First-principles data

| Compound | Space group | Case | Functional | Result |
|---|---|---|---|---|
| InAl3N2P2 | P3m1 | - | rMS-RPBEl | ΔHf -0.34 eV/atom |
| Pb2MgI6 | P-31m | - | r2SCAN+D3(BJ) | hole eff. mass (directional harmonic avg.) 0.646 m_0 |
| CuSe | Pmmn, orthorhombic | - | HSE12s | theoretical band gap 0.00 eV |
| Pt₂Al₃ | P3̄m1, trigonal | - | DFT (LDA) | volume per atom 15.5 Å³/atom |
| Zr₃TiPb₂O₄ | Amm2, orthorhombic | - | r2SCAN+rVV10 | ΔHf -2.27 eV/atom |
| Mg₂RuZn | Imm2, orthorhombic | - | DFT-PBEsol | average DOS within approximately ±0.2 eV of the Fermi level 0.488 states/eV per atom; mean carrier speed at the Fermi energy 4.649 10⁵ m/s; VRH shear modulus G 43.44 GPa; E_VRH 111.8 GPa; Drude ħω_p (rms average over x, y and z) 4.540 eV; ⟨ρλ⟩ (orientational average) 12.31 10⁻¹⁶ Ω m² |
| Hf₂SnSSe₅ | P3m1, trigonal | +2.4% [112̄0] uniaxial strain, lateral dimensions fixed | r2SCAN+D3(BJ) | minimum optical phonon frequency ω_min at the Γ point (imaginary modes negative) 16.63 cm⁻¹ |
| HfNb₂N | P4/nmm, tetragonal | - | DFT-PBEsol | average DOS within approximately ±0.2 eV of the Fermi level 0.779 states/eV per atom; VRH shear modulus G 65.72 GPa; E_VRH 178.6 GPa; C11 291.9 GPa; C12 169.9 GPa; C13 161.2 GPa |